First-principles data

Task: estimate the r2SCAN result for Ba2AcLaO4I2 (Pm) (Amm2 order with 71% unlike pairs).
Answer: energy relative to the Amm2 order with 53% unlike pairs -9.767 meV/atom